DFT results

elementary step SiCl* → Cl* + Si* on C54-TiSi$_{2}$(111) with Si termination
functional: RPBE//rev-vdW-DF2
activation barrier from the adsorbed reactant: 0.50 eV

conversion of adsorbed Ti(NH)Br to adsorbed Ti(HBr)N on the N/Ti-terminated TiN(100) surface
functional: RPBE//rev-vdW-DF2
activation barrier from the adsorbed reactant: 2.85 eV

elementary step SiBrCl$_{3}$* + * → SiBrCl$_{2}$* + Cl* on tetragonal WSi$_{2}$(112) with Si termination
functional: r2SCAN+rVV10//rev-vdW-DF2
remark: the same calculation in rev-vdW-DF2 missed its lab check; a lower path, on which other bonds change too, may exist
activation barrier from the adsorbed reactant: 0.83 eV
energy of the transition state relative to the gas-phase reactant: 0.37 eV

dissociation of adsorbed N$_{2}$H$_{4}$ into 2 adsorbed NH$_{2}$ on Mo(110) at a Cp precoverage of 2.3 nm⁻², surface cell area 1.75 nm²
functional: rev-vdW-DF2
remark: this method missed its lab check on clean surfaces' barriers
activation barrier from the adsorbed reactant: 0.21 eV
reverse activation barrier from the separately adsorbed products: 3.05 eV

surface reaction AlH$_{3}$I* → AlH$_{2}$I* + H* on the Al-terminated γ-TiAl(110) surface
functional: rev-vdW-DF2
remark: this method missed its lab check; a bond is so stretched that an adsorbate may be little more than its pieces
activation barrier from the adsorbed reactant: 0.13 eV

dissociation of SiH$_{2}$N(C(CH$_{3}$)(NCH$_{3}$))(CH$_{3}$)* into Me-amd* and SiH$_{2}$* on Ir(111), Me-amd: N,N'-dimethylacetamidinate
functional: rev-vdW-DF2
remark: this method missed its lab check
activation barrier from the adsorbed reactant: 0.95 eV

CH$_{3}$CH(ads) → CH$_{2}$CH(ads) + H(ads) on Al-terminated RuAl(100)
functional: r2SCAN+rVV10//rev-vdW-DF2
remark: the same calculation in rev-vdW-DF2 missed its lab check
activation barrier from the adsorbed reactant: 0.93 eV

Al(CH$_{3}$CH(CH$_{2}$)CH$_{3}$)Cl$_{2}$* → Al(CH$_{3}$CH(CH$_{2}$)CH$_{3}$)Cl* + Cl* on the Al-terminated Al$_{3}$Ta(110) surface
functional: RPBE//rev-vdW-DF2
activation barrier from the adsorbed reactant: 0.38 eV
energy of the transition state relative to the gas-phase reactant: -0.59 eV